DFT results

O vacancy in the vicinity of the a-Al2O3/a-HfO2 interface, 5.0 Å into the amorphous Al2O3 from interface 1, total charge 0, reaction: the O vacancy + H2 → 2 H on its cations | HSE06 hybrid DFT (remark: one path at one site in one model; may include a change elsewhere in the stack; not checked against measurements) | energy of the initial state relative to the neutral site alone and H2 in the gas: 2.84 eV | energy of the transition state relative to the neutral site alone and H2 in the gas: 3.24 eV | energy of the final state relative to the neutral site alone and H2 in the gas: -0.25 eV
AlH2(CH2CHCH2) adsorbate on the Al/Rh-terminated RhAl(110) facet | detailed balance with unit sticking on RPBE//rev-vdW-DF2 (remark: the same calculation in rev-vdW-DF2 missed its lab check on binding energies) | log10 of the desorption rate constant in s⁻¹ (200 °C): -8.8 | log10 of the desorption rate constant in s⁻¹ (300 °C): -4.5 | log10 of the desorption rate constant in s⁻¹ (400 °C): -1.4
interstitial N at the Si-terminated NiSi2(111)/Ta-terminated WC-type TaN(0001) coincidence interface, interfacial solute density of one atom per 0.88 nm², 7:12 surface cells in coincidence at 10.9°, TaN side strained by -1% and -1% | r2SCAN meta-GGA (remark: not checked against measurements; an idealized interface, with no sites tried inside the TaN; the host has moments that may be an artifact; the conductor would break within itself first) | free-surface segregation energy from an interstitial site in bulk NiSi2 (negative if bound) (solute on the NiSi2 fracture surface): -0.70 eV
the aqueous equilibrium C6H6O ⇌ C6H5O⁻ + H⁺, ligand, in any protonation state: phenolate | LC-ωPBE-D3(BJ)/SMD//B3LYP-D4 with no outer waters and a literature proton hydration energy (remark: the same calculation in ωB97M-V/SMD missed its lab check; the method's mean absolute error on like measurements is 3.8 log units) | pKa at 25 °C: 17.2
reaction Ru(C6H6)(tmm)(g) + 8 N2O(g) → Ru(s) + C6H6(g) + 4 CO2(g) + 3 H2(g) + 8 N2(g), tmm: trimethylenemethane | RPBE//rev-vdW-DF2 (remark: this method missed its lab check, putting depositions too far uphill) | electronic reaction energy: -20.36 eV | reaction free energy with each gas at 1 bar (200 °C): -25.86 eV | reaction free energy with each gas at 1 bar (300 °C): -26.83 eV | reaction free energy with each gas at 1 bar (400 °C): -27.81 eV
amorphous SiO2 surface model (OH coverage = 4.1 nm⁻²), band of the Hf-Cl stretch of Cl bonded to Hf (one mode per cell) at the reacting site before the step O-H* + (O)2HfCl2* → (O)3HfCl* + HCl (earlier: HfCl4 binds at O-H and loses Cl as HCl, then the grafted group loses Cl as HCl to another O-H), cell area 1.5 nm² | rev-vdW-DF2 (remark: one small patch, and a learned potential made the glass) | mean length of the stretching bonds: 2.317 Å
low-density a-InGaZnO4 model with ρ = 4.75 g·cm⁻³, O atom (bonded to 2 In and 1 Zn; 3.26 Å from the defect) at interstitial H (charge -1; as H on metal; nearest metals Zn at 1.6 Å, In at 2.5 Å, Zn at 2.7 Å, Zn at 3.0 Å and In at 3.1 Å) | r2SCAN meta-GGA (remark: such values missed their lab check; a learned potential made the glass; usually not the lowest form at this charge; includes a lasting rearrangement of the glass) | quadrupole coupling C_Q of ¹⁷O: 4.71 MHz | field-gradient asymmetry η: 0.21
amorphous In-Ga oxide (In:Ga = 1:2), Ga atom (bonded to 4 O; to 5 O without the defect; 2.16 Å from the defect) at an O vacancy holding two H (charge +2; as one H on metal and a hydroxyl; the missing O was bonded to 1 In and 2 Ga; nearest metals Ga at 1.8 Å, In at 2.1 Å, Ga at 2.2 Å, In at 3.3 Å and Ga at 3.6 Å) | r2SCAN meta-GGA (remark: not checked against measurements; a learned potential made the glass; the structure isn't a minimum in HSE06; without the cell's charged background, about 0.2 eV higher per unit of positive charge; with the core hole its sign may differ) | initial-state Ga 1s binding-energy shift (relative to its element's mean in the defect-free film): 0.33 eV | initial-state Ga 1s binding-energy shift (relative to the same atom without the defect): 0.22 eV
the reaction CH2CCHCCH* + O* → CHCCHCCH* + OH* on Mo(321) | RPBE//rev-vdW-DF2 | activation barrier from the separately adsorbed reactants: 1.13 eV
amorphous oxide with a metal composition of In:Ga:Zn = 3:1:1, O atom (bonded to 3 In and 1 Zn at 2.00 to 2.20 Å), pristine structure from quench run 3 | LAK on r2SCAN geometries (remark: such values missed their lab check; a learned potential made the glass) | quadrupole coupling C_Q of ¹⁷O: 2.14 MHz
gas-phase reaction Mo(NMe2)6 + NH3 → Mo(NH2)(NMe2)5 + HNMe2 | PBE0-D3(BJ) | magnitude of the transition state's imaginary frequency: 1110 cm-1 | N-H distance in the transition state (breaking bond): 1.205 Å | Mo-N distance in the transition state (breaking bond): 2.383 Å | N-H distance in the transition state (forming bond): 1.325 Å | Mo-N distance in the transition state (forming bond): 2.277 Å
wurtzite-type AlN with erbium substituted on 25% of the cation sites, zero external stress, single Al36Er12N48 SQS cell, concerted ferroelectric switching via layered hexagonal geometry | DFT-LDA (remark: the same calculation in r2SCAN+rVV10 missed its lab check; real films switch at far lower fields) | intrinsic coercive field from the path's steepest slope (forward): 22.2 MV/cm | intrinsic coercive field from the path's steepest slope (backward): 20.5 MV/cm
Σ37 (610)[001] symmetric tilt grain boundary in fcc Ir | DFT (PBEsol) (remark: not checked against measurements) | work of separation: 4.87 J/m²
indium gallium oxide (amorphous, 1 In per 1 Ga), In atom (bonded to 5 O at 2.05 to 2.25 Å), pristine structure from quench run 1 | r2SCAN meta-GGA (remark: such values missed their lab check, which had only other elements; a learned potential made the glass) | quadrupole coupling C_Q of ¹¹⁵In: 343 MHz | field-gradient asymmetry η: 0.58
silicon-I, Al_Si–N_Si center, most favourable atomic arrangement for each defect charge | r2SCAN meta-GGA | lowest principal value of the elastic dipole (positive if it expands the crystal) (charge -1, Fermi level at the valence band top): -14.0 eV | middle principal value of the elastic dipole (positive if it expands the crystal) (charge -1, Fermi level at the valence band top): -13.3 eV | highest principal value of the elastic dipole (positive if it expands the crystal) (charge -1, Fermi level at the valence band top): 1.5 eV
bare Ru(0001) versus amorphous Ta2O5 with 4.7 OH per nm², initial uptake of tricarbonyl(trimethylenemethane)ruthenium after the inhibitor 3-hexyne (100 Pa; a layer with a one-molecule gap in each cell wherever it stays), precursor at 10 Pa | transition-state theory on r2SCAN+rVV10 (no better than guessing on published processes) (remark: this method missed its lab check on sticking probabilities; first steps on ideal surfaces, not a film's selectivity; one patch of a glass that a learned potential made; the limits are for a further step that takes 1 s or no time; the slab has a lower form; this approach missed its lab check on selectivity; uptake on Ru(0001) is rough; uptake on Ta2O5 may be too low) | lower limit of log10 of the uptake rate on Ru(0001) over that on Ta2O5 (150 °C): -4.8 | lower limit of log10 of the uptake rate on Ru(0001) over that on Ta2O5 (250 °C): -3.9 | lower limit of log10 of the uptake rate on Ru(0001) over that on Ta2O5 (350 °C): -3.3 | upper limit of log10 of the uptake rate on Ru(0001) over that on Ta2O5 (150 °C): -3.7 | upper limit of log10 of the uptake rate on Ru(0001) over that on Ta2O5 (250 °C): -0.4 | upper limit of log10 of the uptake rate on Ru(0001) over that on Ta2O5 (350 °C): 1.1
gas-phase dissociative electron attachment e⁻ + Ni(CO)2(PMe3) → Ni(CO)2⁻ + PMe3 | PBE0-D3(BJ)//ωB97X-D3(BJ) (remark: not checked against measurements; the double hybrid and the other functionals disagree) | thermochemical threshold energy at 0 K: 0.93 eV
HCl/β-Si3N4(10-10) (4.5 molecules nm⁻² adsorbed on the clean surface), 1.32 nm² surface cell | r2SCAN+rVV10 (remark: a rebuilt layer, which a real surface needn't reach; from a provisional projection) | mean ICOHP of the intact back bonds to Si before the modification (surface N bonded to 1 H of the added atoms): -10.63 eV | mean ICOHP of the intact back bonds to Si after the modification (surface N bonded to 1 H of the added atoms): -8.44 eV
Si_Ni substitutional defect at the coincidence-site interface of NiAl(110) and Ta-terminated WC-structured TaN(0001), substitution at the most open Ni site, coverage one solute per 1.51 nm², 13 and 20 surface cells matched, relative rotation 16.1°, TaN strained 1.5% and -0.6% | r2SCAN meta-GGA (remark: not checked against measurements; an idealized interface, with no sites tried inside the TaN) | segregation energy from a substitutional site in bulk NiAl (negative if bound): -1.07 eV
clean Si(001)-2x1, one Sn in the nearest non-bonded like site of the top layer, reaction SiH3CH3(g) → SiH2CH3* + H* (dissociative adsorption) at the two atoms of one dimer (bare Si and bare Si), 2.36 nm² surface cell | rev-vdW-DF2//r2SCAN+rVV10 (remark: not checked against measurements) | adsorption energy before reaction (negative if bound): -0.58 eV | reaction energy (from the separated reactants to the product): -2.07 eV
gaseous OsMe4, name: tetramethylosmium | ωB97M-V without VV10//ωB97X-D3(BJ) | dipole moment: 0.00 D
cleavage of the Al–O bond by aqueous Cl⁻ in the Al(OH)2(H2O)-OAl(OH)2(H2O) cluster model of Al2O3, 3 additional explicit H₂O, etchant at 1 mol L⁻¹, path starting with binding of the new group at the metal center | ωB97M-V/SMD//B3LYP-D4 (remark: this method missed its lab check; the metal has fewer neighbors than in many solids, so may react far more easily than its film; the metal may hold too few waters; ωB97M-V's barriers on metals are below measured ones; forms with a further bridge, which can be much lower, were left out) | Gibbs energy barrier at 25 °C (largest rise from the reactants or any minimum reached first): 42.0 kJ/mol | log10 of the Eyring rate per bond in s⁻¹ (25 °C, 1 mol/L of etchant): 5.4
indium gallium oxide (amorphous, 3 In per 1 Ga), In atom (bonded to 6 O at 2.10 to 2.40 Å), pristine structure from quench run 4 | r2SCAN with semicore states (remark: such values missed their lab check, which had only other elements; a learned potential made the glass; the sign means little, as η is near 1) | quadrupole coupling C_Q of ¹¹⁵In: 234 MHz
a 3-atom Sb cluster on TiN(111), with a full layer of NH in the places of the next N, lowest form found, unreacted with the surface | DFT (PBEsol) (remark: the same calculation in r2SCAN+rVV10 missed its lab check; an idealized termination) | binding energy per atom against isolated adatoms (positive if bound): 1.93 eV | energy to detach one atom as an isolated adatom: 2.60 eV | binding energy per atom against free atoms (positive if bound): 2.29 eV